Computed values

Ni<sub>5</sub>Ir intermetallic (C2/m) | r2SCAN+rVV10 | elongation ratio of the Wulff shape: 1.02 | Wulff shape flatness: 1 | area-weighted mean surface energy from the Wulff construction: 2.617 J m-2 | formation energy at a particle size of 5 nm: 0.247 eV/atom | equilibrium crystal shape (ECS) sphericity Ψ: 0.93
CaIr<sub>4</sub>Zn<sub>8</sub> intermetallic (I4/mmm) | r2SCAN | elongation ratio of the Wulff shape: 1.09 | Wulff shape flatness: 1 | relative area of the most exposed facet family in the Wulff construction: 26 % | area-weighted mean surface energy from the Wulff construction: 1.54 J m-2 | formation energy at a particle size of 5 nm: -0.172 eV/atom | equilibrium crystal shape (ECS) sphericity Ψ: 0.96
Ce<sub>2</sub>ZnBi<sub>4</sub> intermetallic (P-4m2) | r2SCAN+rVV10 (remark: with most of the surface rearranged) | elongation ratio of the Wulff shape: 1.12 | Wulff shape flatness: 1 | area-weighted mean surface energy from the Wulff construction: 0.77 J m-2 | formation energy at a particle size of 5 nm: -0.498 eV/atom
GeSi<sub>2</sub>V<sub>5</sub> (I4/mcm) | r2SCAN | elongation ratio of the Wulff shape: 1.03 | Wulff shape flatness: 1 | area-weighted mean surface energy from the Wulff construction: 2.40 J m-2 | formation energy at a particle size of 5 nm: -0.286 eV/atom | equilibrium crystal shape (ECS) sphericity Ψ: 0.97
Cu<sub>2</sub>HgS<sub>4</sub>Si (I-42m) | r2SCAN+rVV10 | elongation ratio of the Wulff shape: 1 | Wulff shape flatness: 1.21 | relative area of the most exposed facet family in the Wulff construction: 48 % | area-weighted mean surface energy from the Wulff construction: 0.626 J m-2 | formation energy at a particle size of 5 nm: -0.403 eV/atom | equilibrium crystal shape (ECS) sphericity Ψ: 0.94
Ag2PbSe2S (Cmc21) | r2SCAN+rVV10 (remark: with most of the surface rearranged) | elongation ratio of the Wulff shape: 1.09 | Wulff shape flatness: 1.27 | relative area of the most exposed facet family in the Wulff construction: 51 % | area-weighted mean surface energy from the Wulff construction: 0.264 J m-2 | formation energy at a particle size of 5 nm: -0.071 eV/atom | equilibrium crystal shape (ECS) sphericity Ψ: 0.91
TiMnSb (titanium manganese antimonide) (P4/nmm) | r2SCAN | elongation ratio of the Wulff shape: 1 | Wulff shape flatness: 1.58 | relative area of the most exposed facet family in the Wulff construction: 45 % | area-weighted mean surface energy from the Wulff construction: 0.96 J m-2 | formation energy at a particle size of 5 nm: -0.253 eV/atom
Zr<sub>3</sub>O (zirconium oxide) (P6<sub>3</sub>22) | r2SCAN | elongation ratio of the Wulff shape: 1.06 | Wulff shape flatness: 1 | area-weighted mean surface energy from the Wulff construction: 1.824 J m-2 | formation energy at a particle size of 5 nm: -1.256 eV/atom | equilibrium crystal shape (ECS) sphericity Ψ: 0.95
Cr<sub>3</sub>Al<sub>2</sub>B<sub>2</sub> (chromium aluminum boride) (Cmmm) | r2SCAN | elongation ratio of the Wulff shape: 1.06 | Wulff shape flatness: 1.03 | relative area of the most exposed facet family in the Wulff construction: 31 % | area-weighted mean surface energy from the Wulff construction: 2.21 J m-2 | formation energy at a particle size of 5 nm: -0.144 eV/atom
aluminum tantalate (Pbcn) | r2SCAN | elongation ratio of the Wulff shape: 1.07 | Wulff shape flatness: 1.02 | relative area of the most exposed facet family in the Wulff construction: 28 % | area-weighted mean surface energy from the Wulff construction: 1.434 J m-2 | formation energy at a particle size of 5 nm: -3.093 eV/atom | equilibrium crystal shape (ECS) sphericity Ψ: 0.93
SrPtIn intermetallic (Pnma) | r2SCAN+rVV10 | elongation ratio of the Wulff shape: 1.03 | Wulff shape flatness: 1.1 | relative area of the most exposed facet family in the Wulff construction: 33 % | area-weighted mean surface energy from the Wulff construction: 0.94 J m-2 | formation energy at a particle size of 5 nm: -0.686 eV/atom | equilibrium crystal shape (ECS) sphericity Ψ: 0.95
OSb<sub>2</sub>Sr<sub>3</sub> (Cmcm) | r2SCAN+rVV10 | elongation ratio of the Wulff shape: 1.03 | Wulff shape flatness: 1.24 | relative area of the most exposed facet family in the Wulff construction: 24 % | area-weighted mean surface energy from the Wulff construction: 0.677 J m-2 | formation energy at a particle size of 5 nm: -1.561 eV/atom | equilibrium crystal shape (ECS) sphericity Ψ: 0.95
Mg<sub>2</sub>ZnO<sub>3</sub> (magnesium zinc oxide) (P-3m1) | r2SCAN+U | elongation ratio of the Wulff shape: 1 | Wulff shape flatness: 1 | relative area of the most exposed facet family in the Wulff construction: 100 % | area-weighted mean surface energy from the Wulff construction: 1.00 J m-2 | formation energy at a particle size of 5 nm: -2.480 eV/atom | equilibrium crystal shape (ECS) sphericity Ψ: 0.806
Hf<sub>4</sub>MoIr<sub>3</sub> intermetallic (I4/mmm) | r2SCAN | elongation ratio of the Wulff shape: 1 | Wulff shape flatness: 1.07 | area-weighted mean surface energy from the Wulff construction: 2.27 J m-2 | formation energy at a particle size of 5 nm: -0.560 eV/atom | equilibrium crystal shape (ECS) sphericity Ψ: 0.95
AgTe<sub>2</sub> (silver telluride) (Pa-3) | r2SCAN+rVV10 | elongation ratio of the Wulff shape: 1 | Wulff shape flatness: 1 | area-weighted mean surface energy from the Wulff construction: 0.358 J m-2 | formation energy at a particle size of 5 nm: 0.059 eV/atom
ZrNiSi (zirconium nickel silicide) (Pnma) | r2SCAN | elongation ratio of the Wulff shape: 1.05 | Wulff shape flatness: 1.051 | relative area of the most exposed facet family in the Wulff construction: 22 % | area-weighted mean surface energy from the Wulff construction: 2.18 J m-2 | formation energy at a particle size of 5 nm: -0.681 eV/atom | equilibrium crystal shape (ECS) sphericity Ψ: 0.95